DFT results

1. MnSe₂ in No. 164, spins parallel: rev-vdW-DF2 highest spin moment of any atom 2.769 μ_B, D(E) averaged from about 0.4 eV below to about 0.4 eV above EF 0.588 states/eV per atom, electron spin polarization in an energy window around EF -25.11 %; vs experiment: MnSe2 (cubic, Pa-3): ordered moment 5 μB (for Mn, 4.2 K)
2. Cs2ReF6 in P-3m1: DFT (LDA) highest spin moment of any atom 2.417 μ_B
3. DyCu₂Pb₂ in No. 139: DFT (r2SCAN) highest spin moment of any atom 4.563 μ_B
4. CuCl₂, isolated sheet: DFT (r2SCAN) highest spin moment of any atom 0.551 μ_B
5. RhCuF₆ in No. 12, C2/m order with 100% unlike pairs: hybrid DFT (HSE06) highest spin moment of any atom 0.852 μ_B
6. GaGdO₃ in No. 63: DFT-PBEsol highest spin moment of any atom 6.786 μ_B
7. KFeO6Cl in P312, at 5 GPa: SCAN+rVV10 highest spin moment of any atom 1.620 μ_B
8. VSSe in No. 8: HSE06+D3(BJ) highest spin moment of any atom 1.202 μ_B
9. Ag₂MnTeO₆ in No. 146: PBE0-1/3 highest spin moment of any atom 3.052 μ_B, median photon energy hν for optical transitions 8.659 eV
10. CrPt₅ in No. 123, +1% biaxial strain in the (001) plane: WC (remark: doubtful) highest spin moment of any atom 0.545 μ_B, magnetocrystalline anisotropy per atom (positive favours an easy axis over an easy plane) 0.025 meV atom⁻¹
11. Fe₄Sb₅O₁₃ in No. 2: vdW-DF2 (remark: not the ground state) highest spin moment of any atom 3.950 μ_B
12. K2MnF4 in I4/mmm: hybrid DFT (HSE06) highest spin moment of any atom 4.640 μ_B; vs experiment: ordered moment 4.54 μB (K2NiF4 type, single crystal, for Mn, 4.2 K, neutron scattering)
13. KCdCrBr6 in P312: PBEsol+SOC highest spin moment of any atom 2.910 μ_B, largest orbital moment magnitude on any atom 0.019 μ_B
14. Hf2TiVO8 in Pmmn: hybrid DFT (HSE06) highest spin moment of any atom 0.979 μ_B
15. O in No. 136, at 6 GPa: r²SCAN+D4 highest spin moment of any atom 0.829 μ_B, median photon energy hν for optical transitions 15.38 eV
16. CuSnF₆ in No. 87: hybrid DFT (HSE06) highest spin moment of any atom 0.870 μ_B
17. K₅CoSeO₂ in No. 123: hybrid DFT (HSE06) highest spin moment of any atom 1.911 μ_B
18. NiTaF₆ in No. 139: hybrid DFT (HSE06) highest spin moment of any atom 1.011 μ_B
19. GdCdAsO in No. 129, on the lattice of GdZnAsO: DFT (r2SCAN) highest spin moment of any atom 6.749 μ_B
20. KErO₂ in No. 166, +1.6% uniaxial strain along [0001], other dimensions held: DFT (r2SCAN) highest spin moment of any atom 2.923 μ_B
21. Ca2Co3Ge2 in Pmma: DFT-PBE highest spin moment of any atom 1.380 μ_B
22. HoKSe2 in R-3m, on the lattice of HoTlSe2: r²SCAN+SOC highest spin moment of any atom 3.764 μ_B, largest orbital moment magnitude on any atom 0.989 μ_B
23. C₁₂H₁₂Cl₄CuN₂ in No. 2: DFT (r2SCAN) highest spin moment of any atom 0.553 μ_B
24. Pt₂FeNi₂Si₂ in No. 12, spins up-up-down: DFT (LDA) highest spin moment of any atom 1.351 μ_B
25. BaMnOsO₆ in No. 149, spins up-up-down: DFT (LDA) highest spin moment of any atom 2.457 μ_B
26. LaCmBr₃Cl₃ in No. 174, -1.5% uniaxial strain along [11-20]: MVS highest spin moment of any atom 6.573 μ_B
27. CuBi₂O₆ in No. 5: hybrid DFT (HSE06) highest spin moment of any atom 0.731 μ_B
28. VSe₂ in No. 186: r²SCAN+D3(BJ) highest spin moment of any atom 1.083 μ_B
29. Cs₂LiCrH₆ in No. 164, spins alternating (10-10) planes: ωB97X highest spin moment of any atom 2.945 μ_B
30. C14H16Cu2N8S4 in P-1, at 1.5 GPa: MN15 highest spin moment of any atom 0.497 μ_B
31. Cr₃AgO₈ in No. 12: hybrid DFT (HSE06) highest spin moment of any atom 2.750 μ_B
32. MgLa₂MnO₆ in No. 148: PBEsol+SOC highest spin moment of any atom 2.642 μ_B, largest orbital moment magnitude on any atom 0.020 μ_B